With r²SCAN + spin-orbit coupling + Boltzmann transport with a constant mean free path, we obtain for B2Co3Zr (space group R-3m) (structure optimized with r2SCAN) (remark: the same calculation in r2SCAN missed its lab check; so anisotropic that a polycrystal's value can lie far from the mean) an apparent carrier density from the size of the mean Hall coefficient at 295 K of 4.36 ×10²² cm⁻³ and a Hall mobility at 295 K per nm of mean free path of 0.823 cm²/(V s).
Calculations on an In atom (bonded to 5 O; 3.51 Å from the defect) at interstitial H (charge -1; as H on metal; nearest metals Ga at 1.6 Å, Ga at 2.1 Å, Zn at 3.3 Å, In at 3.3 Å and Ga at 3.3 Å) in a-InGaZnO4 with r2SCAN meta-GGA (remark: such values missed their lab check, which had only other elements; a learned potential made the glass; usually not the lowest form at this charge) yield a quadrupole coupling C_Q of ¹¹⁵In of 274 MHz and a field-gradient asymmetry η of 0.77.
With HSE06 hybrid DFT, we obtain for Pd_i migration in β-trisilicon tetranitride (path: the lowest for long-range travel along one line, charge 0) (remark: not checked against measurements) a migration barrier of 0.24 eV, a migration volume (positive if pressure raises the barrier) of 0.1 Å³, a slope of the migration barrier with tensile biaxial strain in the (001) plane of -21 meV/% and a slope of the migration barrier with tensile strain under uniaxial stress along [100] of -6 meV/%.
With r²SCAN-D4//ωB97X-D3(BJ), we obtain for the gas-phase dissociative ionization e⁻ + SiMe3(OMe) → SiMe2(OMe) + CH3⁺ + 2 e⁻ (remark: not checked against measurements) a thermochemical threshold energy at 0 K of 13.81 eV.
Calculations on the reaction O-[C3H9Si]* + Ru(dmpd)2 → O-Ru(dmpd)* + [C3H9Si]dmpd (Ru(dmpd)2 = bis(2,4-dimethylpentadienyl)ruthenium) at a full inhibitor layer of (dimethylamino)trimethylsilane (bound by SiMe3(NMe2) + H* → SiC3H9* + C2H7N; 2.8 per nm²) on non-crystalline SiO2 with 4.1 surface OH groups per square nanometer (surface cell area 1.45 nm²) with HSE06-D3(BJ)//r²SCAN+rVV10 (remark: not checked against measurements; from a constrained structure, not a true saddle; one patch of a glass that a learned potential made; the slab has a lower form) yield a transition-state energy (relative to the separated reactants) of 4.23 eV and an activation barrier (from the adsorbed state) of 4.88 eV.
With rev-vdW-DF2, we obtain for AlH(CH3) adsorbed on the Al-terminated RuAl(100) surface pre-covered by 22.3 Ru nm⁻² (supercell area of 1.07 nm²) (remark: this method missed its lab check on clean surfaces; a bond is so stretched that an adsorbate may be little more than its pieces; the program warned about an electronic state; the layer is metastable) a formation energy (against Al(s) and CH4(g)) of -2.66 eV and a change in adsorption energy from the clean surface (positive if weaker) of -2.85 eV.
Calculations on Mo on Al's site in InAl7N8 (space group Cm) (an ordered alloy, on the 4b site with 4 N neighbours at a mean 1.90 Å) with HSE06 hybrid DFT yield a distance from the Mo atom to its nearest neighbour, N (charge 0) of 2.03 Å, a displacement of the Mo atom from the lattice site (charge 0) of 0.10 Å, a distance from the Mo atom to its nearest neighbour, N (charge -1) of 2.10 Å and a displacement of the Mo atom from the lattice site (charge -1) of 0.11 Å.
Calculations on the reaction CoH(PF3)* → CoH* + PF3* on Co/Si-terminated CoSi(100) with RPBE//rev-vdW-DF2 (remark: no saddle, as the path falls straight to the products) yield an energy of the proposed path's top above the adsorbed reactant of 0.04 eV.
With ωB97M-V//ωB97X-D3(BJ), we obtain for gaseous BMe(OtBu) (name: (tert-butoxo)(methyl)boron) a root-mean-square radius of the extra electron's orbital in the relaxed anion of 2.1 Å.
With rev-vdW-DF2, we obtain for Mo(321) with adsorbed BC a shortest bond from adsorbate B to surface Mo of 2.22 Å, a shortest bond from adsorbate C to surface Mo of 2.02 Å and a B-C bond length within the adsorbate of 1.49 Å.
Calculations on the reaction Al(C2H5)2(Cp)* → Al(C2H5)(Cp)* + C2H5* on Al-terminated Al3Ti(110) with rev-vdW-DF2 (remark: this method puts whole depositions too far uphill) yield a reaction energy (each species adsorbed separately) of -0.36 eV.
With transition-state theory on r²SCAN+rVV10, we obtain for MoO2Cl2 adsorbed on non-crystalline TiO2 with 4.1 surface OH groups per square nanometer (surface cell area 1.46 nm²) (remark: not checked against measurements; one patch of a glass that a learned potential made) a Arrhenius activation energy of molecular desorption (250 °C) of 1.26 eV, a log10 of the prefactor of molecular desorption in s⁻¹ (250 °C) of 18.5, a log10 of the rate constant of molecular desorption in s⁻¹ (150 °C) of 3.4, a log10 of the rate constant of molecular desorption in s⁻¹ (250 °C) of 6.3, a log10 of the rate constant of molecular desorption in s⁻¹ (350 °C) of 8.2 and a log10 of the rate constant of molecular desorption in s⁻¹ (450 °C) of 9.6.
Calculations on the gas-phase DEA reaction SiBrI + e⁻ → SiI⁻ + Br with PBE0-D3(BJ)//ωB97X-D3(BJ) (remark: not checked against measurements) yield a thermochemical threshold energy at 0 K of 2.04 eV.
With HSE06 hybrid DFT, we obtain for sodium ad-atom on a single freestanding sheet of 2H-phase WS2 (remark: a shallow level, mostly set by the cell's size; depends on the cell's size; such values missed their lab check) a transition level above valence band (+1/0) of 1.90 eV, a transition level below conduction band (+1/0) of 0.46 eV and a transition level relative to the vacuum level (+1/0) of -4.21 eV.
With HSE06 ΔSCF on r²SCAN geometries, we obtain for Pd on Hf's site in monoclinic HfO2 (space group P21/c) (charge -2, atom: Hf with 7 O at 1.95 to 2.28 Å, 4.0 Å from the defect) (remark: such values missed their lab check, which had only other elements; the frozen core may make Hf's shifts 10 to 20% too large) a core-level Hf 4f binding-energy shift (relative to the perfect crystal) of -0.77 eV.
Calculations on an O atom (bonded to H and C) of intact adsorbed acetic acid on bare α-Al2O3(0001) (coverage 0.73 per nm²) with r²SCAN ΔSCF on r²SCAN+rVV10 geometries (remark: not checked against measurements; at best metastable, as a reacted form is lower; less sure, as electrons probably drifted into a level that the hole pulls down) yield a core-level O 1s binding-energy shift (relative to O bonded to H and C in gaseous AcOH) of 0.79 eV and a final-state (screening) part of the O 1s shift (relative to O bonded to H and C in gaseous AcOH) of -1.10 eV.
Calculations on an O vacancy near the interface of amorphous SiO2 on amorphous InGaZnO4 (2.2 Å into the amorphous InGaZnO4 from interface 2, total charge +2, reaction: H in the O vacancy + H on a nearby anion → the vacancy + H2) with HISS (remark: one path at one site in one model; the reactants have a lower arrangement; not checked against measurements) yield a forward barrier of 1.23 eV and a reaction energy (final less initial state) of 1.08 eV.
Calculations on a palladium interstitial defect (Pd_i) in hexagonal boron nitride with DD-RSH-CAM yield a distance from the Pd atom to its nearest neighbour, N (charge +2) of 2.32 Å, a distance from the Pd atom to its nearest neighbour, N (charge +1) of 2.12 Å, a distance from the Pd atom to its nearest neighbour, B (charge 0) of 2.12 Å and a distance from the Pd atom to its nearest neighbour, B (charge -2) of 2.14 Å.
With ωB97X-D3(BJ), we obtain for the transition state of the gas-phase ligand exchange Ir(MeCp)(chd) + Al(CH3)3 → Ir(CH3)(chd) + Al(MeCp)(CH3)2 (singlet path, step 1 of 2; chd: 1,3-cyclohexadiene) a Al-C distance (bond that the reaction forms) of 2.40 Å and a Al-C Mayer bond order (bond that the reaction forms) of 0.35.
With ωB97M-V//ωB97X-D3(BJ), we obtain for the gas-phase ion-pair formation e⁻ + MgEt(OH) → Mg(OH)⁻ + C2H5⁺ + e⁻ (remark: not checked against measurements) a thermochemical threshold energy at 0 K of 9.31 eV.
Calculations on dissociative electron ionisation of isolated LaH2(OH) (products: LaH2, OH⁺, 2 e⁻) with PBE0-D3(BJ)//ωB97X-D3(BJ) (remark: not checked against measurements) yield a thermochemical threshold energy at 0 K of 18.21 eV.
With PBE0-D3(BJ)//ωB97X-D3(BJ), we obtain for cleavage of the Nb(NH2)2–O bond in gas-phase NbO(NH2)2 (remark: not checked against measurements) a bond dissociation energy at 0 K of 7.59 eV.
Calculations on an isolated pair of neutral Sc and Sn atoms (lowest electronic state found, spin-unrestricted) with scalar-relativistic CCSD(T) (remark: unlike r2SCAN's) yield a net number of unpaired spins (0.5 Å apart) of 1 and a net number of unpaired spins (2.4 Å apart) of 3.
Calculations on the aqueous reaction Si(OH)2(OSiH3)(CH2CH3) + H3PO4 → Si(OH)2(CH2CH3)(OP(O)(OH)2) + SiH3(OH) (undissociated molecules at 1 mol/L in pure water, no explicit solvent) with r²SCAN-D4/SMD//B3LYP-D4 (remark: checked against only a few measurements) yield a Gibbs energy of reaction at 25 °C of 7.1 kJ/mol.
Calculations on a neutral O atom on N's site in clean (11-20) face of GaN (1.14 nm² supercell) with rev-vdW-DF2//r²SCAN+rVV10 (remark: r2SCAN+rVV10 missed its lab check; may include the trapping of the dopant's carrier; the dopant has lost some of that site's bonds) yield a segregation energy from the fifth atomic layer to the second atomic layer (negative if favourable) of -0.56 eV.
With PBEsol on rescaled r²SCAN geometries, we obtain for the In_Ag–Pd_Ag defect pair in elemental silver (space group Fm-3m) (cell with 108 lattice sites, actual separation 5.04 Å, nominal site separation 5.03 Å, 2 mutual host neighbours) (remark: the same calculation in r2SCAN missed its lab check on indium's pairs in Cu and Ag; may not be converged with the k-mesh) a binding energy (positive if they attract) of -0.003 eV.
With r²SCAN+rVV10, we obtain for a surface Ta atom (bonded to 5 N, and to C of the adsorbate; 0.6 Å below the adsorbate-free surface's top heavy atom) beside intact adsorbed pyridine on clean c-TaN(100) with a distorted structure (at a coverage of 0.65/nm²) (remark: the thin slab distorts; the surface is metastable, as it has a lower form) a shortest bond length Ta-N of 2.17 Å, a longest bond length Ta-N of 2.28 Å and a bond length Ta-C (to the adsorbate) of 2.32 Å.
With ωB97M-V/SMD//B3LYP-D4, we obtain for HfO2 etching in water (cluster Hf(OH)3-OHf(OH)3, Hf-O bond broken by 2 HF) (with 3 extra waters treated explicitly, 1 mol L⁻¹ preassembled etchant, metal first coordinates the incoming group) (remark: this method missed its lab check; the metal has fewer neighbors than in many solids, so may react far more easily than its film; the metal may hold too few waters; ωB97M-V's barriers on metals are below measured ones; forms with a further bridge, which can be much lower, were left out) a gas-phase electronic part of the Gibbs energy barrier at 25 °C of 81.1 kJ/mol, a continuum solvation part of the Gibbs energy barrier at 25 °C of -13.1 kJ/mol, a zero-point part of the Gibbs energy barrier at 25 °C of -10.2 kJ/mol, a thermal enthalpy part of the Gibbs energy barrier at 25 °C of -3.9 kJ/mol and an entropic (-TΔS) part of the Gibbs energy barrier at 25 °C of 7.3 kJ/mol.
Calculations on an O atom (neighbours Zn at 2.00 Å (which has 4 O), Zn at 2.01 Å (5 O), In at 2.17 Å (5 O), Zn at 2.20 Å (5 O)) in amorphous In-Zn oxide (In:Zn = 1:3) (defect-free, quenched sample 2, 1 eV broadening, energy scale calibrated to ZnO's measured peak) with r²SCAN with half a core hole (remark: such values missed their lab check; a learned potential made the glass) yield an onset of the O K-edge absorption (where the cross-section reaches 0.25 Mb) of 531.24 eV, a centroid of the O K-edge absorption (over 528 to 548 eV) of 538.29 eV, a peak energy of the O K-edge absorption (1st of 3 peaks) of 533.8 eV, a peak energy of the O K-edge absorption (2nd of 3 peaks) of 536.5 eV and a peak energy of the O K-edge absorption (3rd of 3 peaks) of 546.8 eV.
With ωB97X-D3(BJ), we obtain for gaseous SiHCl3⁺ (doublet, cation of: trichlorosilane (TCS)) a lowest Hirshfeld spin population on one Cl atom of 0.00 and a highest Hirshfeld spin population on one Cl atom of 0.50.
Calculations on parallel-stacked 6-layer WSe2 with an AbA BcB AbA BcB AbA BcB sequence (stacking order: bottom → top, anions: uppercase) with r²SCAN+rVV10 (remark: not checked against measurements) yield a computed band gap of 1.23 eV.
Calculations on the aqueous conversion of [Fe(C4H5O4)(OH)(H2O)4]⁺ (octahedral, sextet, ligand bound by 1 carboxyl O, protonated at carboxyl O) to [Fe(C4H4O4)(H2O)4]⁺ (octahedral, sextet, ligand bound by 2 carboxyl O) (balanced by liquid water; ligand, in any protonation state: succinate) with PBE0-D3(BJ)/SMD//B3LYP-D4 with no outer waters (remark: not checked against measurements) yield a standard Gibbs energy change at 25 °C of 11.5 kJ/mol.